Calculated properties

Compound; Space group; Case; Theory; Result
Na₂Te₂AsPO₁₀; P1, #1; -; r2SCAN-L; median energy of the optical transitions 7.909 eV
W₂Rh₃Zn; P4/mmm, #123; neutral Zn monovacancy, 24-atom supercell, elemental reference states; DFT-PBEsol; formation energy 2.51 eV
Cd₂SeTe; Cm, #8; neutral Cd interstitial, 32-atom supercell, elemental reference states; DFT-PBEsol; formation energy 1.59 eV
Pd₃Se₂; R32, #155; neutral Se interstitial, supercell of 45 atoms, under palladium-rich conditions; DFT-r2SCAN; formation energy 2.75 eV